Simulation summary

[r²SCAN] FLi3O in R-3m, rhombohedral: density = 2.15 g/cm³, energy above competing phases = 35 meV/atom, cohesive energy = 4.11 eV/atom
[r2SCAN+rVV10] AsCl3Na2Sr2 in R-3m, rhombohedral: density = 3.14 g/cm³, energy above competing phases = 45 meV/atom, cohesive energy = 3.68 eV/atom
[r²SCAN] Au2Hg3S4 in I222, orthorhombic: density = 8.12 g/cm³, cohesive energy = 2.41 eV/atom
[r²SCAN] Co3Cu3O8 in P-4m2, tetragonal: density = 6.14 g/cm³, energy above competing phases = 39 meV/atom, cohesive energy = 4.49 eV/atom, states at Fermi level = 0.23 per eV per atom
[r²SCAN] PSU in P4/nmm, tetragonal: density = 8.34 g/cm³, energy above competing phases = -77 meV/atom, cohesive energy = 5.41 eV/atom, states at Fermi level = 0.46 per eV per atom
[r²SCAN] HfOsP in Pnma, orthorhombic: density = 14.69 g/cm³, energy above competing phases = -8 meV/atom, cohesive energy = 6.92 eV/atom, states at Fermi level = 0.47 per eV per atom
[PBE] AgCl5 in R3m, rhombohedral: density = 2.19 g/cm³, energy above competing phases = 20 meV/atom, cohesive energy = 1.78 eV/atom
[r2SCAN+U+rVV10] Cl6CrRb2Ti in C2, monoclinic: density = 3.08 g/cm³, energy above competing phases = 5 meV/atom
[r2SCAN+U+rVV10] FeO24Pb3Sb8 in P-31m, trigonal: density = 6.78 g/cm³, energy above competing phases = 48 meV/atom
[r2SCAN+rVV10] GeO6Sr2W in R3, rhombohedral: density = 5.79 g/cm³, energy above competing phases = 177 meV/atom, cohesive energy = 5.90 eV/atom
[PBE] F8Mn2NiZn in Immm, orthorhombic: density = 4.22 g/cm³, energy above competing phases = 39 meV/atom, cohesive energy = 4.08 eV/atom
[r²SCAN] Ca7Ge in Fm-3m, cubic: density = 2.00 g/cm³, energy above competing phases = 280 meV/atom, cohesive energy = 2.30 eV/atom, states at Fermi level = 1.10 per eV per atom
[r2SCAN+U] O4TaTi in Pc, monoclinic: density = 7.18 g/cm³, energy above competing phases = -50 meV/atom
[PBE] B7C2N7 in Fmm2, orthorhombic: density = 1.67 g/cm³, cohesive energy = 7.00 eV/atom
[r²SCAN] RhSc2Sn6 in Cmmm, orthorhombic: density = 7.29 g/cm³, energy above competing phases = 24 meV/atom, cohesive energy = 4.11 eV/atom, states at Fermi level = 0.48 per eV per atom
[r²SCAN] BC5La in Cmcm, orthorhombic: density = 4.23 g/cm³, energy above competing phases = 16 meV/atom, cohesive energy = 7.14 eV/atom, states at Fermi level = 0.30 per eV per atom
[PBE] BrScSe2Sn in Pnma, orthorhombic: density = 4.48 g/cm³, energy above competing phases = 11 meV/atom, cohesive energy = 3.99 eV/atom
[r2SCAN+U] CrPO4 (chromic phosphate) in Cmmm, orthorhombic: density = 4.76 g/cm³, energy above competing phases = 290 meV/atom
[r2SCAN+U] Ag3F6Ni in P-1, triclinic: density = 6.21 g/cm³
[r2SCAN+U] Co3F12Pd in P-1, triclinic: density = 4.38 g/cm³, energy above competing phases = 18 meV/atom
[r²SCAN] Cd2NiY6 in Immm, orthorhombic: density = 5.48 g/cm³, energy above competing phases = 54 meV/atom, cohesive energy = 3.74 eV/atom, states at Fermi level = 1.05 per eV per atom
[PBE] Al4Be4C5 in R3m, rhombohedral: density = 2.76 g/cm³, energy above competing phases = 48 meV/atom, cohesive energy = 5.34 eV/atom
[r2SCAN+rVV10] Cl6NPSi in P-1, triclinic: density = 2.19 g/cm³, energy above competing phases = 106 meV/atom, cohesive energy = 3.41 eV/atom
[r²SCAN] AuMn in P4/nmm, tetragonal: density = 12.75 g/cm³, energy above competing phases = 40 meV/atom, cohesive energy = 3.63 eV/atom, states at Fermi level = 0.35 per eV per atom